{"compound": "reaction Cu(Me-amd)* → Cu* + Me-amd* on Al-terminated θ-CuAl2(001) precovered with 15.7 Al per nm²", "system": "1.46 nm² cell, Me-amd: N,N'-dimethylacetamidinate", "method": "rev-vdW-DF2", "TS Cu···N distance (bond cleavage) [Å]": 2.06, "imaginary frequency of the transition state (magnitude, rigid slab) [cm^-1]": 62, "transition-state net Bader charge of the adsorbate [e]": -1.65, "ZPE correction to the forward barrier [eV]": -0.02}